Crystal; Symmetry; System; Theory; Result
CaC4O4 (calcium squarate); I41/amd, tetragonal; -; HSE06; calculated least direct gap 5.49 eV
YNi4Ge2; P42/mnm, tetragonal; (1 1 0) surface plane, non-spin-polarized; r2SCAN; surface energy 1.8 J/m2